First-principles data

According to DFT (PBEsol), LuNbO4 in P2/c has a mean distance from the Lu site to its 8 nearest neighbours of 2.308 Å. According to DFT (PBEsol), Y5LuTa2O14 in C2/m has a mean distance from the Lu site to its 8 nearest neighbours of 2.455 Å.